Calculated properties

Q: What does a mean-field microkinetic model on r2SCAN+rVV10//rev-vdW-DF2 (worse than guessing on published processes) give for the Ru(DMPD)2/HCOOH thermal ALD process for Ru on Ru(0001) (doses: 10 Pa for 2 s then 100 Pa for 10 s, with 5 s purges, dmpd: 2,4-dimethylpentadienyl) (remark: this model missed its lab check; the model has no sink for the precursor's carbon, so any that stays limits growth; self-limited growth)?
A: The net Ru atom uptake per ALD cycle at 400 °C is 1.1 atoms/nm².

Q: What does a mean-field microkinetic model on r2SCAN+rVV10//rev-vdW-DF2 (worse than guessing on published processes) give for thermal ALD of RuSi on Ru/Si-terminated CsCl-type RuSi(110) from [RuCl2(CO)3]2, then Si3H8 (doses: 10 Pa for 2 s then 100 Pa for 10 s, with 5 s purges) (remark: this model missed its lab check; growth from the precursor alone may be false; the model has no sink for the precursor's carbon, so any that stays limits growth; some by-products' volatility is assumed; self-limited growth, off the film's composition; the amount may depend on the film's assumed reach)?
A: The net Ru atom uptake per ALD cycle at 300 °C is 14 atoms/nm² and the net Si atom uptake per ALD cycle at 300 °C is 22 atoms/nm².